monoclinic hafnium(IV) oxide in P2₁/c, monoclinic, interstitial copper neighboring magnesium replacing hafnium, charge +2, spin 1/2, about C1 symmetry, nucleus: Cu with 4 O at 1.81 to 1.84 Å, 1 Mg at 2.49 Å and 1 Hf at 2.65 Å, part of the defect, 3.57 Å from the atom with the most spin by HSE06 (remark: transition-metal guests' couplings missed their lab check) → copper-63 isotropic hyperfine parameter -6.70 MHz, dipolar ⁶³Cu hyperfine coupling A_dip (A∥ = A_iso + 2A_dip) -0.49 MHz